V2C (P-3m1, trigonal)
functional: DFT-r2SCAN
first moment of the normalized vanadium partial phonon density of states: 283 cm-1
first moment of the normalized carbon partial phonon density of states: 650 cm-1

LaTiGe3 (P63/mmc, hexagonal)
functional: DFT-r2SCAN
first moment of the normalized lanthanum partial phonon density of states: 106 cm-1
first moment of the normalized titanium partial phonon density of states: 240 cm-1
first moment of the normalized germanium partial phonon density of states: 161 cm-1

HfVSi2O7 (C2, monoclinic)
functional: r2SCAN+U
first moment of the normalized hafnium partial phonon density of states: 161 cm-1
first moment of the normalized vanadium partial phonon density of states: 229 cm-1
first moment of the normalized silicon partial phonon density of states: 595 cm-1
first moment of the normalized oxygen partial phonon density of states: 507 cm-1

KNdTe2 (R-3m, rhombohedral)
functional: r2SCAN+rVV10
first moment of the normalized potassium partial phonon density of states: 113 cm-1
first moment of the normalized neodymium partial phonon density of states: 97 cm-1
first moment of the normalized tellurium partial phonon density of states: 93 cm-1

Bi2PdO4 (P4/ncc, tetragonal)
functional: DFT-r2SCAN
first moment of the normalized phonon density of states: 285 cm-1
Debye temperature ΘD based on the mean phonon frequency ⟨ω⟩: 546 K
largest gap in the vibrational density of states (VDOS): 40 cm-1
phonon zero-point energy EZP: 52.9 meV atom⁻¹
specific heat cv at 298 K: 0.245 kJ/(kg K)

CuGaO2 (Pna21, orthorhombic)
functional: DFT-r2SCAN
first moment of the normalized copper partial phonon density of states: 108 cm-1
first moment of the normalized gallium partial phonon density of states: 237 cm-1
first moment of the normalized oxygen partial phonon density of states: 445 cm-1

Mg4MnTe5 (I-4, tetragonal)
functional: r2SCAN+rVV10
first moment of the normalized magnesium partial phonon density of states: 227 cm-1
first moment of the normalized manganese partial phonon density of states: 154 cm-1
first moment of the normalized tellurium partial phonon density of states: 95 cm-1

ZrFeSi (Pnma)
functional: DFT-r2SCAN
first moment of the normalized zirconium partial phonon density of states: 182 cm-1
first moment of the normalized iron partial phonon density of states: 202 cm-1
first moment of the normalized silicon partial phonon density of states: 332 cm-1

MnPtS4 (C2/m, monoclinic)
functional: r2SCAN+rVV10
first moment of the normalized phonon density of states: 245 cm-1
Debye temperature ΘD based on the mean phonon frequency ⟨ω⟩: 471 K
largest gap in the vibrational density of states (VDOS): 38 cm-1
phonon zero-point energy EZP: 45.6 meV atom⁻¹
specific heat cv at 298 K: 0.348 kJ/(kg K)

TlSb3F18 (P-3)
functional: r2SCAN+rVV10
first moment of the normalized thallium partial phonon density of states: 117 cm-1
first moment of the normalized antimony partial phonon density of states: 240 cm-1
first moment of the normalized fluorine partial phonon density of states: 322 cm-1

ScRu3C (Pm-3m, cubic)
functional: DFT-r2SCAN
first moment of the normalized scandium partial phonon density of states: 211 cm-1
first moment of the normalized ruthenium partial phonon density of states: 177 cm-1
first moment of the normalized carbon partial phonon density of states: 606 cm-1

NiGeF6 (R-3, rhombohedral)
functional: r2SCAN+U
first moment of the normalized nickel partial phonon density of states: 230 cm-1
first moment of the normalized germanium partial phonon density of states: 318 cm-1
first moment of the normalized fluorine partial phonon density of states: 347 cm-1

P2S7 (P-1, triclinic)
functional: r2SCAN+rVV10
first moment of the normalized phosphorus partial phonon density of states: 395 cm-1
first moment of the normalized sulfur partial phonon density of states: 246 cm-1

TiFeCoAl (F-43m)
functional: DFT-r2SCAN
first moment of the normalized titanium partial phonon density of states: 277 cm-1
first moment of the normalized iron partial phonon density of states: 254 cm-1
first moment of the normalized cobalt partial phonon density of states: 238 cm-1
first moment of the normalized aluminum partial phonon density of states: 342 cm-1

TiPtSi (Pnma, orthorhombic)
functional: DFT-r2SCAN
first moment of the normalized titanium partial phonon density of states: 222 cm-1
first moment of the normalized platinum partial phonon density of states: 123 cm-1
first moment of the normalized silicon partial phonon density of states: 350 cm-1

AgAuS2 (C2/m)
functional: r2SCAN+rVV10
first moment of the normalized phonon density of states: 178 cm-1
Debye temperature ΘD based on the mean phonon frequency ⟨ω⟩: 342 K
largest gap in the vibrational density of states (VDOS): 47 cm-1
phonon zero-point energy EZP: 33.2 meV atom⁻¹
specific heat cv at 298 K: 0.249 kJ/(kg K)